First-principles data

Within r2SCAN+rVV10, NaSi3As3 in #176 is found to have a density of 2.89 g/cm³, an energy above competing phases of 36 meV/atom and a cohesive energy of 3.76 eV/atom. Within r²SCAN, the (213) surface of V6TcRu in #139 is found to have a surface energy of 3.4 J/m2.